First-principles data

- Ba2SiO2S2 [P21/m, #11], (010) slab, 15.1 Å thick film: r²SCAN theoretical E_gap 3.69 eV
- CaTl3 [Pm-3m, #221], (311) slab, 7.2 Å thick film: r²SCAN N(E) within ~0.2 eV of EF 0.596 states/eV per atom
- Ti6TaCo5 [Immm]: SOGGA N(E) within ~0.4 eV of EF 0.965 states/eV per atom, spin polarisation of the electronic states near the Fermi level 7.87 %, maximum local spin moment 0.544 Bohr magnetons
- Sc2SbTe [P4/mmm, #123], (110) slab, 5.8 Å thick film: PET-OMAD-S (machine-learned potential) specific surface energy 0.50 J/m^2
- In5AlP4Sb2 [Pmm2, #25], neutral antisite aluminum on the antimony sublattice, relative to the pure elements, supercell of 24 atoms: r2SCAN+D3(BJ) (remark: doubtful) E_form 2.12 eV
- Sr3Pt8Zn [Cm, #8], neutral missing strontium atom (next to 12 Pt and 4 Sr), cell size N_atoms = 36: r²SCAN N(E) within ~0.4 eV of EF 0.483 states/eV per atom
- ordered Mg0.25Zn0.75O [Cmcm, #63]: rigid-ion Morse (force field) volume 12.3 Å³ per atom
- 3R-GaSe, ruthenium substituting for selenium (site 2 of 2), 1 of 14 replaced: B1WC total spin moment ms of the cell 2 Bohr magnetons, maximum local spin moment 1.752 Bohr magnetons
- GaBAs2 [I-42d, #122], neutral native gallium interstitial, cell size N_atoms = 64: GGA-PBEsol theoretical largest spacing between adjacent energy levels near the Fermi level 0.422 eV, theoretical E_LUMO − E_HOMO 0.000 eV
- Ti4TaRu3Cu2 [R3m, #160], (11-20) slab, 4.3 Å thick film: r²SCAN specific surface energy 2.10 J/m^2
- TiRuSi [Pnma], (100) surface, 6.0 Å film: r²SCAN specific surface energy 2.70 J/m^2
- SnGe3SeTe3 [R3m, #160], neutral missing tellurium atom (next to 6 Ge), relative to the pure elements, supercell of 32 atoms: PET-OMat-S (machine-learned potential) E_form 1.98 eV